r²SCAN on r²SCAN+rVV10 geometries gives a free-standing (100) slab of tetragonal (P42/nmc) HfO<sub>2</sub> with 8 cation layers (indexed on a 3.6 × 3.6 × 5.2 Å cell, with 1 × (O replaced by NH) on each face per 37 Å² cell) (remark: not checked against measurements; the film left that phase as it relaxed, and what it became depends on the search) a slab excess energy over the bulk crystal and isolated NH<sub>3</sub> and H<sub>2</sub>O at 0 K, divided by the combined area of both faces of 1.878 J/m2 and a relative energy ΔE with the bulk m-phase (P21/c) and isolated NH<sub>3</sub> and H<sub>2</sub>O at 0 K as reference states of 686.2 meV per cation.

r²SCAN+rVV10 predicts that a free-standing Hf<sub>0.5</sub>Zr<sub>0.5</sub>O<sub>2</sub> slab (parent phase: polar orthorhombic Pca21, orientation: (001), cation layers: 6) (polar axis c, Hf and Zr in alternate planes, with 2 HCl taken up on each face per 26 Å² cell, faces named by its polarization as cut) (remark: not checked against measurements; the film left that phase as it relaxed, and what it became depends on the search) has a slab energy in excess of the bulk crystal and free HCl at 0 K, divided by the total area of both surfaces of -0.187 J/m2 and an energy with respect to the bulk monoclinic (P21/c) phase and isolated HCl at 0 K of -12.0 meV per cation.